Computed values

* BaZnCr₂O₈ in R3̄, Zn_{Cr}⁰, pure-element reservoirs, 36-atom supercell: r²SCAN E_form 9.38 eV
* La₂Ag₃GaAl₄ in P4̄m2, Pb_{Ga}, on 1 of 4 sublattice sites: r²SCAN substitution energy 0.58 eV
* Ti3Ir2Ga3 in P-62m, neutral Ti-on-Ir antisite, 24-atom cell, from the pure elements: HSE06 (remark: doubtful: it includes the strain energy of another functional's geometry) E_form 3.55 eV
* Sr₂CaV₂O₈ in Cm: PET-OMat-S (machine-learned potential) highest Γ-point phonon frequency of the simulation cell 872.5 cm^-1, ΔE_mix vs. C2/m Ca₃V₂O₈ and C2/m Sr₃V₂O₈ 5.630 meV/atom